- amorphous InGaZnO4 of low density (5.53 g/cm³), O atom (bonded to 2 Ga and 1 Zn; 3.09 Å from the defect) at interstitial H (charge -1; as a hydroxyl; nearest metals Ga at 2.4 Å, Zn at 2.5 Å, Zn at 2.5 Å, Zn at 2.9 Å and Ga at 3.1 Å): DFT (r2SCAN) (remark: not checked against measurements; a learned potential made the glass; it may ionize in a larger cell; metals trap two of the electrons, and in HSE06 such forms are almost never as stable as charge +1; includes a lasting rearrangement of the glass; without the cell's charged background, about 0.2 eV higher per unit of positive charge; with the core hole its sign may differ) initial-state chemical shift of the O 1s binding energy from its mean in the defect-free film -0.22 eV, change in the atom's initial-state O 1s binding energy on introducing the defect -0.21 eV
- amorphous phase of In-Ga-Zn-O with 1:3:2 cation stoichiometry, O atom (neighbours Ga at 1.98 Å (which has 5 O), Zn at 1.98 Å (4 O), Ga at 2.02 Å (3 O), Zn at 2.05 Å (4 O); 3.27 Å from the defect) at an O vacancy holding one H (charge -1; as H on metal; the missing O was bonded to 1 In, 1 Ga and 2 Zn; nearest metals Zn at 1.4 Å, Ga at 1.6 Å, Zn at 2.3 Å, In at 2.4 Å and Ga at 3.4 Å): DFT (r2SCAN) (remark: not checked against measurements; a learned potential made the glass; it may ionize in a larger cell; metals trap two of the electrons, and in HSE06 such forms are almost never as stable as charge +1; without the cell's charged background, about 0.2 eV higher per unit of positive charge; with the core hole its sign may differ) initial-state chemical shift of the O 1s binding energy from its mean in the defect-free film 0.32 eV, change in the atom's initial-state O 1s binding energy on introducing the defect -0.61 eV
- amorphous phase of In-Ga-Zn-O with 2:1:1 cation stoichiometry, O atom (of a hydroxyl; neighbours Ga at 1.89 Å (which has 4 O), Zn at 2.04 Å (5 O); H at 1.005 Å; 1.0 Å from the defect) at interstitial H (charge +1; as a hydroxyl; nearest metals Zn at 2.3 Å, Ga at 2.4 Å, Zn at 2.9 Å, Zn at 3.0 Å and In at 3.0 Å): DFT (r2SCAN) (remark: not checked against measurements; a learned potential made the glass; the structure isn't a minimum in HSE06; without the cell's charged background, about 0.2 eV higher per unit of positive charge; with the core hole its sign may differ) initial-state chemical shift of the O 1s binding energy from its mean in the defect-free film 0.53 eV, change in the atom's initial-state O 1s binding energy on introducing the defect 0.48 eV